Calculated properties

crystal	symmetry	method	mean Bader basin volume V_Bader of Pd [Å3]	mean Bader basin volume V_Bader of I [Å3]	mean Bader basin volume V_Bader of O [Å3]
palladium iodate	Pbca, orthorhombic	r2SCAN+rVV10	16.7	15.8	13.5